First-principles data

At the PBEsol level, a (11-20) slab of CoCuSn in P6_3/mmc (slab thickness = 6.4 Å) shows a surface energy of 1.14 J/m².
At the PW91 level, a (0001) slab of α-quartz silica (slab thickness = 9.1 Å) (remark: doubtful: it includes the strain energy of another functional's geometry) shows a surface energy of 2.25 J/m². As measured, SiO2 (quartz, P3121) has a mean surface energy of 0.78 J/m² (powder).
At the PBE+D3(BJ) level, a (100) slab of LaBiOSe2 in P4/nmm (slab thickness = 8.2 Å) shows a surface energy of 0.68 J/m².
According to PBE, the (100) surface of orthorhombic MgSiN2 in Pna21 (13.2 Å film) (remark: doubtful: it includes the strain energy of another functional's geometry) has a surface energy of 1.89 J/m².